First-principles data

We ran DFT-r2SCAN on C2HfTi2 (C2/m) and found that its formation energy from the elements is -0.88 eV/atom.

When NiO6PbSr3 (R-3c) is calculated with r2SCAN+U, the formation energy from the elements is -2.29 eV/atom.

When ordered Hg0.5Cd0.5Te (Pmn21) is calculated with r2SCAN+rVV10, the formation energy from the elements is -0.31 eV/atom.

We ran DFT-PBE on LiCu2TaSe4 (Pma2) and found that its formation energy from the elements is -0.63 eV/atom.

We ran DFT-r2SCAN on thiospinel CuIr2S4 and found that its formation energy from the elements is -0.49 eV/atom.

When BaLa2Sb4 (R-3m) is calculated with DFT-r2SCAN, the formation energy from the elements is -1.07 eV/atom.

We ran DFT-PBEsol on Ca4Fe2Hg3O10 (R-3m) and found that its formation energy from the elements is -1.79 eV/atom.

When AlCsO4Ti (F-43m) is calculated with DFT-r2SCAN, the formation energy from the elements is -3.04 eV/atom.

We ran DFT-r2SCAN on Be23Ca3Si4 (P321) and found that its formation energy from the elements is 0.00 eV/atom.

When BLaO3 (R-3c) is calculated with DFT-PBE, the formation energy from the elements is -3.05 eV/atom.

We ran r2SCAN+U on F6HfRb2 (Fm-3m) and found that its formation energy from the elements is -3.66 eV/atom.

As measured, CaFe2O4 (Pnma) has a formation enthalpy of -1476.5 kJ/mol (298 K). We ran DFT-PBE on CaFe2O4 (Cc) and found that its formation energy from the elements is -1.82 eV/atom.

When CoHfV (Cmcm) is calculated with DFT-r2SCAN, the formation energy from the elements is -0.23 eV/atom.

We ran DFT-r2SCAN on O6Te2Ti (P21/c) and found that its formation energy from the elements is -1.72 eV/atom.

We ran PBE0 on AgAlF6Tl2 (Fm-3m) and found that its formation energy from the elements is -2.50 eV/atom.

In experiments on In2O3 (cubic, Ia-3), the formation enthalpy is -925.79 kJ/mol, or -1.919 eV/atom (298.15 K). We ran DFT-r2SCAN on In2O3 (Pnma) and found that its formation energy from the elements is -1.63 eV/atom.

We ran r2SCAN+U+rVV10 on Br6ReV (P42/m) and found that its formation energy from the elements is -0.71 eV/atom.

We ran DFT-r2SCAN on Ge2Te2TlZr2 (I4/mmm) and found that its formation energy from the elements is -0.76 eV/atom.

We ran r2SCAN+rVV10 on AgClS3Sc2 (P3m1) and found that its formation energy from the elements is -1.73 eV/atom.

As measured, BLiO2 (monoclinic, P21/c) has a formation enthalpy of -1019.2 kJ/mol (298 K). We ran DFT-PBE on BLiO2 (Pmc21) and found that its formation energy from the elements is -2.31 eV/atom.

When InLuMg2Te5 (P3m1) is calculated with r2SCAN+rVV10, the formation energy from the elements is -0.96 eV/atom.

When ZrMnAl (Imma) is calculated with DFT-r2SCAN, the formation energy from the elements is -0.42 eV/atom.

When NaCrIBr2 (Pnma) is calculated with r2SCAN+rVV10, the formation energy from the elements is -1.15 eV/atom.

We ran DFT-r2SCAN on ZrTiNb2S8 (C2/m) and found that its formation energy from the elements is -1.38 eV/atom.

When CrLaSe3 (Cmcm) is calculated with DFT-r2SCAN, the formation energy from the elements is -1.57 eV/atom.

As measured, InSb (ZnS type, F-43m) has a formation enthalpy of -30.7 kJ/mol (298 K). When InSb-IV (Cmcm) is calculated with r2SCAN+rVV10, the formation energy from the elements is -0.07 eV/atom.

When Ge3Ir3Ta2W (Imm2) is calculated with DFT-PBE, the formation energy from the elements is -0.38 eV/atom.

We ran r2SCAN+U on BaO20V8 (P2) and found that its formation energy from the elements is -2.43 eV/atom.

When AlDyIr2Si (P4/nmm) is calculated with DFT-PBE, the formation energy from the elements is -1.03 eV/atom.

We ran DFT-r2SCAN on K2NiO2 (Ibam) and found that its formation energy from the elements is -1.16 eV/atom.

We ran DFT-r2SCAN on As4BeMgMn4 (I-42m) and found that its formation energy from the elements is -0.39 eV/atom.

As measured, Al2Cu (I4/mcm) has a formation enthalpy of -9.75 kcal/mol (298 K). We ran DFT-PBE on fluorite-type Al2Cu and found that its formation energy from the elements is -0.18 eV/atom.